First-principles data

1. low-density a-InGaZnO₄ (ρ = 4.75 g/cm³), O atom (bonded to 1 Ga and 2 Zn; 3.73 Å from the defect) at interstitial H (charge -1; as a hydroxyl; nearest metals Ga at 2.4 Å, Ga at 2.5 Å, Zn at 2.5 Å, Zn at 3.2 Å and In at 3.4 Å): LAK on r2SCAN geometries (remark: such values missed their lab check; a learned potential made the glass; metals trap two of the electrons, and in HSE06 such forms are almost never as stable as charge +1; includes a lasting rearrangement of the glass) ¹⁷O C_Q 5.10 MHz